Computed values

formula & space group & system & functional & calculated energy band gap [eV] & observed \\
\hline
trigonal Si2CGe & P3m1 & - & optB88-vdW & 0.0 & - \\
monoclinic Pb2GeSi3N8 & Pm & - & HSE06@PBE & 1.7 & - \\
orthorhombic ZrSi2 & Fddd & - & rev-vdW-DF2 & 0.0 & ZrSi2 (phase not stated): band gap 0 eV (metallic, no gap) \\
Cd4ZnSe4S & Cm & - & PW91 & 0.7 & - \\
Al2O3 & - & (100) film, about 12 Å thick & HSE06@PBE & 6.0 & - \\
rhombohedral LiBiO3 & R-3c & - & HSE06@PBE & 1.5 & LiBiO3 (Pccn): optical gap 1.63 eV (diffuse reflectance) \\
rhombohedral Y2AlGaO6 & R-3 & - & revPBE & 5.1 & - \\
monoclinic GeSiO4 & P21/c & - & r2SCAN meta-GGA & 4.0 & - \\